Compound & Space group & Method & Emission linewidth of Eu²⁺ at T = 300 K [meV] \\
\hline
CsCl-type potassium bromide & - & a calculation of Eu²⁺'s light (r2SCAN+U ΔSCF and a learned potential's force constants) & 132 \\
NaBO2 & I-42d & a calculation of Eu²⁺'s light (r2SCAN+U ΔSCF and a learned potential's force constants) & 165 \\